{"formula": "YCuSnTe3", "sg": "Pnma, No. 62", "xc": "r2SCAN+rVV10", "hole mass (along b) [m_e]": 0.35, "hole mass (along c) [m_e]": 0.78, "hole mass (along a) [m_e]": 1.0}
{"formula": "BSeS", "sg": "P-1, No. 2", "xc": "r2SCAN+rVV10", "elastic constant (C45) [GPa]": 1.5, "elastic constant (C46) [GPa]": -1.7, "elastic constant (C56) [GPa]": -2.4}